DFT results

1. self-trapped holes (a peroxide at charge +2) in amorphous In-Ga oxide (In:Ga = 1:5), Fermi level at the conduction band minimum, against the perfect film: HISS (remark: a learned potential made the glass; not checked against measurements, and a related check on crystals missed) standard deviation over sites at the top of the valence band of the formation energy (charge +2) 0.34 eV
2. self-trapped holes (a peroxide at charge +2) in amorphous In-Ga-Zn oxide (In:Ga:Zn = 2:1:3), Fermi level at the conduction band minimum, against the perfect film: HSE06 hybrid DFT (remark: a learned potential made the glass; not checked against measurements, and a related check on crystals missed) standard deviation over sites at the top of the valence band of the formation energy (charge +2) 0.36 eV